formula; space group; case; theory; remark; result
polar Pca2₁ phase of Hf0.5Zr0.5O2 with 6.25 cat.% Ti; -; (111) film, εxx = εyy = +1%, single SQS cell (Hf15Zr15Ti2O64); r²SCAN+rVV10; -; "crystal volume per cation-sublattice site 33.62 Å3; average anion off-centring along the polar direction, relative to the fluorite sites 0.266 Å; mean in-plane stress (tensile positive) 3.0 GPa"
Al(CH3)Cl2(a) → Al(CH3)Cl(a) + Cl(a) on the Mo(321) facet; -; -; harmonic transition-state theory on rev-vdW-DF2; "this method missed its lab check on barriers; the saddle is mainly another motion than the bond's breaking; further bonds break past the saddle"; "log10(kf/s⁻¹) at 200 °C 12.7; log10(kf/s⁻¹) at 300 °C 12.7; log10(kf/s⁻¹) at 400 °C 12.8; log10 of the backward rate constant in site⁻¹ s⁻¹ at 300 °C and unit coverages 7.5; common logarithm of the reaction probability per molecule striking the surface from the gas at 300 °C 0.0"
the gas-phase dissociative electron attachment e⁻ + AlH(OtBu) → AlH + OtBu⁻; -; -; PBE0-D3(BJ)//ωB97X-D3(BJ); not checked against measurements; 0 K thermochemical threshold energy 1.82 eV
hydrolysis of Ge(SiH3)(OH)2–SiH3 (a cluster mimicking SiGe) at the Ge–Si bond promoted by H3PO4(aq); -; direct reaction in 1 M etchant without forming an adduct, 3 extra explicit solvent waters; ωB97M-V/C-PCM//B3LYP-D4; "this method missed its lab check; a lower path may exist; ωB97M-V's barriers for Ge and SiGe are far above those from measured etch rates"; "activation free energy at 25 °C (largest rise from the reactants or any earlier minimum) 193.2 kJ mol⁻¹; per-bond log10 TST rate (rate in s⁻¹) for 1 M etchant at T = 25 °C -21.1"
rutile TiO2 supercell (8 formula units) with 2 La substituting for Ti and 2 F for O; -; minimum-energy configuration among those examined, no residual stress, sp. gr. P1, rutile parent-cell axes (a ≤ b); DFT-PBEsol; "not checked against measurements; the rutile cell is partly reconstructed; undoped rutile TiO2 comes out much too soft; includes local shifts around the defects"; "mean Ti polar displacement along the a axis 0.033 Å; average polar displacement of Ti along b 0.006 Å; mean polar displacement Δ_Ti along c 0.019 Å; P_ion (formal charges) 6.3 μC cm⁻²"
a-GaZnO (Ga:Zn = 1:5); -; "O atom (bonded to 3 Zn; 2.77 Å from the defect) at interstitial H (charge +1; as a hydroxyl; nearest metals Zn at 2.3 Å, Zn at 2.4 Å, Zn at 2.5 Å, Zn at 2.7 Å and Zn at 3.0 Å)"; DFT (r2SCAN); "such values missed their lab check; a learned potential made the glass"; "electric quadrupole coupling constant C_Q of the O-17 nucleus 2.91 MHz; asymmetry parameter of the nuclear quadrupole interaction 0.15"
unsupported 12-cation-layer ZrO2 (011) slab cleaved from the monoclinic P21/c phase; -; without adsorbed species; one-shot HSE06 on r²SCAN+rVV10 orbitals and geometries; not checked against measurements; "surface energy σ (mean of both faces) 1.5 J m-2; energy measured from that of the bulk P21/c monoclinic structure 293.2 meV per cation"
aqueous cleavage of the Si-H bond of SiH(SiH3)2-H (a cluster model of silicon) by water (helped by F⁻); -; 3 added explicit waters, c(etchant) = 1 mol/L, along the associative path; DLPNO-CCSD(T)/CBS//B3LYP-D4 plus ωB97M-V/SMD solvation; "this method missed its lab check; the change with temperature is unreliable"; per-bond log10 TST rate (rate in s⁻¹) for 1 M etchant at T = 80 °C -8.0
Hf0.5Zr0.5O2 in space group Pca2₁ (No. 29); -; (001) film, -3% biaxial strain, Hf16Zr16O64 SQS cell, single domain, axis 1 = long axis, axis 3 ∥ P (fluorite reference); DFT (r2SCAN); "not checked against measurements; functionals disagree widely"; piezoelectric modulus e33 -0.34 C m⁻²
α-quartz SiO2; P3221; F_i–Mg_Si pair, charge -2, spin 1/2, about C1 symmetry, nucleus: Mg with 4 O at 1.89 to 2.19 Å and 1 F at 2.09 Å, part of the defect, 2.19 Å from the atom with the most spin; hybrid DFT (HSE06); -; "e²qQ/h for ²⁵Mg 12.7 MHz; nuclear quadrupole coupling asymmetry η 0.07; atomic spin population (Voronoi partitioning) 0.002 electrons; site-projected net spin of s character (PAW sphere) -0.001 electrons"
gas-phase dissociative ionization e⁻ + AuMe3 → AuMe2⁺ + CH3 + 2 e⁻; -; -; ωB97M-V//ωB97X-D3(BJ); not checked against measurements; 0 K thermochemical threshold energy 9.14 eV
amorphous InGaZnO4; -; "O atom (bonded to 1 In, 1 Ga and 2 Zn; 3.43 Å from the defect) at an O vacancy (charge +2; the missing O was bonded to 1 Ga and 3 Zn; nearest metals Zn at 2.1 Å, Zn at 2.6 Å, Zn at 2.7 Å, Ga at 2.9 Å and In at 3.5 Å)"; LAK on r²SCAN geometries; "such values missed their lab check; a learned potential made the glass"; electric quadrupole coupling constant C_Q of the O-17 nucleus 1.76 MHz
clean (0001) surface of ruthenium; -; "reaction [C2H5O]* + Ru(EtCp)2 → EtCp* + [C2H5O]Ru(EtCp) (Ru(EtCp)2 = bis(ethylcyclopentadienyl)ruthenium) at a full inhibitor layer of ethanol (bound by EtOH → C2H5O* + ½ H2; 5.7 per nm²), in-plane cell area 1.57 nm²"; r²SCAN+rVV10; "not checked against measurements; from a constrained structure, not a true saddle; the top may be a constrained point on the way into the layer"; ETS − E(separated reactants) 2.29 eV
AlMe3 adsorbed on bare bixbyite In2O3(111); -; molecularly adsorbed at 0.56 per nm²; r²SCAN+rVV10; at best metastable, as a reacted form is lower in r2SCAN+rVV10; "net Bader charge of the adsorbate 0.20 e; vacuum-level change caused by the adsorbate 0.15 eV"
amorphous oxide with a metal composition of In:Ga:Zn = 4:2:3; -; Zn atom (bonded to 4 O at 1.90 to 2.00 Å), defect-free, melt-quenched sample 1; LAK on r²SCAN geometries; "such values missed their lab check; a learned potential made the glass"; ⁶⁷Zn NMR quadrupolar coupling parameter C_Q 26.2 MHz
gaseous MoCl(CO)2; -; name: dicarbonylchloromolybdenum; CCSD(T)//ωB97X-D3(BJ); not checked against measurements; E(neutral) − E(anion) at the anion's equilibrium geometry 2.94 eV